First-principles data

## calcium silver antimonide (CaAg3Sb2) (Immm)
r²SCAN results
absorption of a small sphere in water (400 to 700 nm): 9.6 μm²/μm³
absorption of a small sphere in water (700 to 1350 nm): 2.9 μm²/μm³

## Ca-Ni-Cu-Ga compound CaNiCuGa (R3m)
r²SCAN results
absorption of a small sphere in water (400 to 700 nm): 28 μm²/μm³
absorption of a small sphere in water (700 to 1350 nm): 5.4 μm²/μm³

## Sn2Zn2As3N (C2)
r²SCAN results
absorption of a small sphere in water (400 to 700 nm): 8.3 μm²/μm³
absorption of a small sphere in water (700 to 1350 nm): 1.7 μm²/μm³

## barium tin telluride (BaSn2Te4) (I422)
r²SCAN+rVV10 results
absorption of a small sphere in water (400 to 700 nm): 15 μm²/μm³
absorption of a small sphere in water (700 to 1350 nm): 7.5 μm²/μm³

## ZrSiAs (Pnma)
r²SCAN results
absorption of a small sphere in water (400 to 700 nm): 8.2 μm²/μm³
absorption of a small sphere in water (700 to 1350 nm): 4.6 μm²/μm³

## Fe-Sn compound Fe5Sn (P-3m1)
r²SCAN results
absorption of a small sphere in water (400 to 700 nm): 17 μm²/μm³
absorption of a small sphere in water (700 to 1350 nm): 5.4 μm²/μm³

## magnesium rhodium antimonide (Mg3Rh3Sb) (R-3m)
r²SCAN results
absorption of a small sphere in water (400 to 700 nm): 22 μm²/μm³
absorption of a small sphere in water (700 to 1350 nm): 5.0 μm²/μm³

## Rh-Ir compound RhIr (P4/mmm)
r²SCAN results
absorption of a small sphere in water (400 to 700 nm): 6.3 μm²/μm³
absorption of a small sphere in water (700 to 1350 nm): 1.7 μm²/μm³

## titanium molybdenum carbide (Ti2Mo2C3) (C2/m)
r²SCAN results
absorption of a small sphere in water (400 to 700 nm): 12 μm²/μm³
absorption of a small sphere in water (700 to 1350 nm): 4.4 μm²/μm³

## Ca-Mn-In compound CaMnIn5 (P4/mmm)
r²SCAN results
absorption of a small sphere in water (400 to 700 nm): 12 μm²/μm³
absorption of a small sphere in water (700 to 1350 nm): 3.5 μm²/μm³

## W-Mo-Cr compound W2MoCr (P4/mmm)
r²SCAN results
absorption of a small sphere in water (400 to 700 nm): 9.3 μm²/μm³
absorption of a small sphere in water (700 to 1350 nm): 3.9 μm²/μm³

## Pt-Cu-Zn compound Pt3Cu4Zn (Immm)
r²SCAN results
absorption of a small sphere in water (400 to 700 nm): 16 μm²/μm³
absorption of a small sphere in water (700 to 1350 nm): 3.8 μm²/μm³